First-principles data

[LC-ωPBE-D3(BJ)/SMD//B3LYP-D4] aqueous cleavage of the Si-O bond of Si(OH)-O at a corner of the cube Si8O12, whose other corners bear H (a cluster model of SiO2) by water, 3 further explicit waters, in pure water, an alternative to the lowest path found, associative path (remark: this method missed its lab check): effective activation Gibbs energy at 25 °C (maximum rise above the lowest preceding minimum, reactants included) = 100.0 kJ/mol
[HSE06 on r2SCAN geometries] amorphous In-Zn-O with In:Zn = 1:5, Zn atom (neighbours O at 1.84, 1.87 and 1.92 Å; nearest metal Zn at 2.89 Å; 2.66 Å from the defect) at an O vacancy (charge +2; the missing O was bonded to 3 In and 2 Zn; nearest metals In at 2.5 Å, In at 2.5 Å, Zn at 2.5 Å, In at 2.6 Å and Zn at 2.7 Å) (remark: such values missed their lab check; a learned potential made the glass): ⁶⁷Zn quadrupole coupling constant (C_Q) = 59.4 MHz, η (EFG) = 0.36
[HSE06 on r2SCAN geometries] amorphous In-Zn oxide (In:Zn = 1:2), O atom (bonded to 2 In and 2 Zn; 2.62 Å from the defect) at interstitial H (charge -1; as a hydroxyl; nearest metals Zn at 2.5 Å, Zn at 2.5 Å, Zn at 2.6 Å, Zn at 2.6 Å and In at 2.7 Å) (remark: such values missed their lab check; a learned potential made the glass; it may ionize in a larger cell; metals trap two of the electrons, and in HSE06 such forms are almost never as stable as charge +1; the sign means little, as η is near 1): electric quadrupole coupling constant C_Q of the O-17 nucleus = 1.56 MHz
[r2SCAN+rVV10] Mo(110) with one threefold-site O atom per two top-layer Mo atoms (2×1 periodicity), surface Mo atom (bonded to 2 O and 10 Mo, and to C of the adsorbate; 1.2 Å below the adsorbate-free surface's top heavy atom) beside intact adsorbed CO, coverage 0.89 per nm²: Mo-O bond distance = 2.05 Å, Mo-Mo bond length (min) = 2.64 Å, longest Mo–Mo bond length = 3.23 Å, substrate–adsorbate bond distance d(Mo–C) = 2.54 Å